Calculated properties

BaPtAl2 (R3m), neutral Ba vacancy, 32-atom cell by HSE → density of states within about 0.4 eV of the Fermi level 0.462 states/eV per atom
Sr5Cu2O8 (I4/mmm), neutral Sr vacancy (site 1 of 2), 45-atom cell by vdW-DF-cx (remark: doubtful: the moment doesn't fit the electron count, so bands are partly filled on this k-mesh) → net spin moment of the cell 1.713 μB, largest spin moment on one atom 0.081 μB